With M06-SX, we obtain for Cd3Hg3S2Se4 [P1] a ΔE_mix vs. Cc Cd3SSe2 and Cc Hg3SSe2 of -5.182 meV per atom.
With optB86b-vdW, we obtain for manganese germanide (Mn5Ge) [Cmmm] a mean density of states in a window of roughly ±0.2 eV centred on EF of 1.121 states/eV per atom, a spin polarisation of the electronic states near the Fermi level of 9.24 % and a maximum spin magnetic moment on a single atom of 2.442 Bohr magnetons.
Calculations on intermetallic SrCa3Mg6Ga2 [R3m] with vdW-DF yield a formation energy per atom of -0.3 eV/atom.
Calculations on F2Fe2OPb2S2 [I4/mmm] ((001) biaxial strain, ε∥ = -3%, ε⊥ = 0) with r2SCAN+rVV10 yield a net magnetization of 0.9 μB per atom.
Calculations on lead tin telluride (Pb5SnTe6) [C2/m] with HSE06 yield an a-axis length of 7.949 Å, a cell parameter along the b axis of 13.77 Å, a lattice constant c of 7.952 Å, a theoretical density of 7.770 g/cm^3, a mean distance to the closest neighbouring atom of 3.221 Å and a β angle of the conventional unit cell of 109.5 deg.
With LDA+SOC, we obtain for BiIn4Sb3 [P-43m] ((001) biaxial strain, ε∥ = +4.5%, ε⊥ = 0) a lowest optical phonon frequency at Γ (imaginary shown as negative) of 37.40 cm-1.
With r²SCAN, we obtain for rubidium palladium arsenide (Rb2PdAs2) [Cmcm] (remark: doubtful) a mean clamped-ion dielectric constant of 6.757 and a polarization-averaged long-wavelength refractive index of 2.599.
Calculations on CSe2TaV [P3m1] with HSE06+D3(BJ) yield a calculated band gap of 0.0 eV.
Calculations on Ni6SbAs [Cmmm] with PBEsol yield a Debye temperature from elastic constants of 310.3 K.
With MS2, we obtain for B2Nb4SSn [P-6m2] a V/N of 15 A^3/atom.
Calculations on intermetallic RbMgBi [P4/nmm] ((110) plane strained biaxially by -2.25%) with TPSS yield a strain-induced change in total energy of 4.876 meV per atom and a mean in-plane stress (negative in compression) of -0.991 GPa.
Calculations on Mg2CdZnTe4 [I-4] with PBEsol yield a polarization-averaged long-wavelength refractive index of 2.648.
Calculations on hcp Al (uniaxially strained by +1.6% along [0001]) with HISS (remark: doubtful) yield a strain-induced change in total energy of 2.106 meV per atom.
Calculations on Ga4PBiSb2 [Pmm2] with HISS+SOC yield a V/N of 27 A^3/atom.
With PBEsol, we obtain for intermetallic TiVZn4 [F-43m] (remark: not the ground state) a net magnetization of 0.3 μB per atom.
With WC, we obtain for intermetallic WIr2Ga [P4/mmm] (same cell size and shape as TaIr2Ga) a mean density of states in a window of roughly ±0.2 eV centred on EF of 0.324 states/eV per atom and an average electron speed at the Fermi level of 6.749 10⁵ m/s.
With r²SCAN, we obtain for BaAgBiS3 [P21/m] a max. Γ phonon freq. (computed cell) of 261.0 cm-1.
With HSE12s+SOC, we obtain for yttrium indium gallium nitride (Y2InGaN4) [Amm2] a calculated smallest valence-to-conduction band gap at the same k-point of 2.385 eV.
With LDA, we obtain for beryllium cadmium oxide (BeCd3O4) [I-42m] a V/N of 13 A^3/atom.
With r²SCAN, we obtain for Ga7N3Sb3As [P1] a V/N of 19 A^3/atom.
With PBEsol, we obtain for Ca4Po3S [Pm-3m] a V/N of 31 A^3/atom.
With PBEsol, we obtain for Sc2VPO8 [I-4m2] a longitudinal acoustic velocity (polycrystalline average) of 8.165 km s⁻¹, a transverse elastic wave velocity in the polycrystal of 4.208 km s⁻¹ and a Debye temperature from elastic constants of 629.4 K.
With HISS, we obtain for intermetallic Sc3Ti3Ru2Al4 [I4/mmm] (shear strain of +2.25% between the [100] and [001] directions) a mean density of states in a window of roughly ±0.4 eV centred on EF of 0.454 states/eV per atom, a strain-induced change in total energy of 2.652 meV per atom and a stress in shear of 2.352 GPa.
With r²SCAN, we obtain for vanadium silver copper carbide (V4AgCuC2) [P-6m2] a formation energy per atom of -0.3 eV/atom.